Computed values

Al$_{2}$Ru$_{3}$Nb in #164 was studied in PBE, where its length of lattice vector a equals 4.343 angstrom, its unit cell dimension c equals 5.281 angstrom, its density equals 8.662 g/cm³ and its mean nearest-neighbour (NN) spacing equals 2.621 angstrom.

Within PBEsol, Mn$_{2}$ScInO$_{6}$ in #164 (no spin) is found to have a near-Fermi-level density of states (DOS, window half-width ≈ 0.2 eV) of 0.653 states/eV per atom and an energy difference ΔE with respect to the ferromagnetically initialised state of 1001 meV per Mn atom.

NbSiO$_{4}$ in #3 was studied in r2SCAN (remark: doubtful), where its near-Fermi-level density of states (DOS, window half-width ≈ 0.4 eV) equals 0.345 states/eV per atom.

ScAlO$_{3}$ (scandium aluminate) in #161 (-1.2% uniaxial strain along [0001]) was studied in PBEsol, where its static dielectric constant equals 15.4.